Calculations on K8As2Te [No. 71] with r2SCAN+rVV10 yield an electrons per atom (filled shells, K 3p) of 6.0, a band centre from the valence band top (filled shells, K 3p) of -14.92 eV, an electrons per atom (filled shells, As 4s) of 1.8, a band centre from the valence band top (filled shells, As 4s) of -8.41 eV, an electrons per atom (filled shells, As 4p) of 4.8 and a band centre from the valence band top (filled shells, As 4p) of -0.32 eV.
With r²SCAN, we obtain for Y4GeO8 [No. 62] an electrons per atom (filled shells, Y 4d) of 1.2, a band centre from the valence band top (filled shells, Y 4d) of -2.45 eV, an electrons per atom (filled shells, Ge 4s) of 0.5, a band centre from the valence band top (filled shells, Ge 4s) of -7.19 eV, an electrons per atom (filled shells, Ge 4p) of 1.0 and a band centre from the valence band top (filled shells, Ge 4p) of -4.39 eV.